{"formula": "slab model of the monoclinic Hf0.5Zr0.5O2 (001) surface (P21/c, free-standing, 6 cation layers)", "case": "alternating Hf/Zr planes, under +3% in-plane biaxial strain, no adsorbates", "xc": "LDA on r2SCAN+rVV10 geometries", "remark": "not checked against measurements", "surface energy (mean of both faces, relative to the equally strained crystal) [J m-2]": 1.88, "excess energy over the strain-free bulk monoclinic polymorph (P21/c) [meV per cation]": 669.9, "parent-crystal energy at the film's strain, referenced to the bulk monoclinic P21/c phase at zero strain [meV per cation]": 119.4, "absolute vacuum-level difference between the two surfaces [eV]": 0.01}
{"formula": "the reaction CH3C* + O* → CH2C* + OH* on Mo(111)", "xc": "RPBE//rev-vdW-DF2", "remark": "not checked against measurements", "reaction energy with each species adsorbed separately [eV]": 0.10}
{"formula": "the gas-phase ligand exchange SiF4 + AlH(CH3)2 → SiHF3 + Al(CH3)2F", "xc": "PBE0-D3(BJ)//ωB97X-D3(BJ)", "remark": "not checked against measurements", "heat of reaction ΔH at 298 K [kJ/mol]": -52.8}
{"formula": "gaseous Rh(CH2CHCHCH2)(HCOO)", "xc": "ωB97X-D3(BJ)", "μ [D]": 2.50}
{"formula": "low-cristobalite SiO2 (101) facet terminated by single silanols at 4.9/nm²", "case": "C atom (in C9H24HfN3O3; bonded to H, N, C and O) of the adsorbed product of the step O-Hf(NEtMe)3* + O3 → O-Hf(NEtMe)2(NMeCHMe-OOOH)* (earlier: Hf(NEtMe)4 binds at O-H and loses NEtMe as HNEtMe), coverage 0.61 × 10¹⁴ cm⁻²", "xc": "r2SCAN ΔSCF on r2SCAN+rVV10 geometries", "remark": "not checked against measurements; the product may have lower forms", "ΔBE(C 1s) vs. gas-phase TEMAHf (reference C bonded to 2 H, N and C) [eV]": 1.54, "initial-state part of the C 1s shift (relative to C bonded to 2 H, N and C in gaseous Hf(NEtMe)4) [eV]": 2.37, "final-state (screening) part of the C 1s shift (relative to C bonded to 2 H, N and C in gaseous Hf(NEtMe)4) [eV]": -0.83}
{"formula": "dissociation of adsorbed SiH3Cl into adsorbed SiH2Cl and H on Ni/Si-terminated NiSi(111) at a preadsorbed Si coverage of 2.6 nm⁻²", "case": "simulation cell of 1.16 nm² in the surface plane", "xc": "rev-vdW-DF2", "dTS(Si-H), breaking bond [angstrom]": 1.68, "ν‡ (magnitude of the imaginary frequency, fixed slab) [cm-1]": 95, "transition-state net Bader charge of the adsorbate [e]": -0.06, "ZPE correction to Ea,fwd [eV]": -0.03}
{"formula": "Si(111):H (1 H per top Si)", "case": "etch step (*Si)3Si(NH2) + H2O(g) → (*Si)2Si(NH2)(OH) + *SiH (H2O breaking the Si-Si back bond), periodic slab with a lateral area of 1.15 nm²", "xc": "HSE06-D3(BJ)//r2SCAN+rVV10 with a ωB97M-V cluster correction", "remark": "r2SCAN+rVV10 missed its lab check on barriers", "activation energy from the adsorbed state [eV]": 2.02, "TS energy relative to isolated reactants [eV]": 1.77, "back-reaction barrier [eV]": 1.84}
{"formula": "the reaction OSiO* → SiO* + O* on Ru(10-15)", "xc": "optB88-vdW//rev-vdW-DF2", "remark": "the same calculation in rev-vdW-DF2 missed its lab check", "activation energy (Ea) relative to the adsorbed reactant state [eV]": 1.13}
{"formula": "interstitial H in amorphous In-Ga-Zn oxide (In:Ga:Zn = 2:1:2)", "case": "161-atom sample no. 1", "xc": "HISS", "remark": "a learned potential made the glass; the activation energy is too high, to judge by measurements", "long-range Em from the lowest-energy site in the +1 charge state [eV]": 1.26}
{"formula": "amorphous InGaZnO4 of low density (5.24 g/cm³)", "case": "Zn atom (neighbours O at 1.97, 1.99, 2.02 and 2.09 Å; nearest metal Ga at 2.92 Å; 3.9 Å from the defect) at an O vacancy (charge +1; the missing O was bonded to 1 In, 1 Ga and 1 Zn; nearest metals Ga at 1.6 Å, Zn at 2.4 Å, In at 3.3 Å, Zn at 3.3 Å and Zn at 3.4 Å)", "xc": "LAK on r2SCAN geometries", "remark": "a learned potential made the glass; this form is never the stable one in HSE06", "Ns↑ − Ns↓ in the atom's PAW sphere [electrons]": 0.003, "np↑ − np↓ within the atomic PAW sphere [electrons]": 0.000, "nd↑ − nd↓ in the atom's PAW sphere [electrons]": 0.003}
{"formula": "CO on fluorinated monoclinic ZrO2(-111) with 18.0 F/nm²", "case": "adsorbed without dissociation, 0.75/nm²", "xc": "HSE06-D3//r2SCAN+rVV10", "remark": "not checked against measurements; the surface is metastable, as it has a lower form", "E_slab+ads − E_slab − E_ads,free [eV]": -0.37}
{"formula": "cubic BN", "case": "B-site Cr (CrB), +1 charge state with 2 unpaired e⁻", "xc": "DFT (PBEsol)", "remark": "from a small supercell, whose images affect the defect strongly", "distance between Cr and its 4 nearest N neighbours [angstrom]": 1.76, "longitudinal force constant ΦL(Cr–N) for the 4 N atoms nearest to Cr [eV/Å²]": 24.3}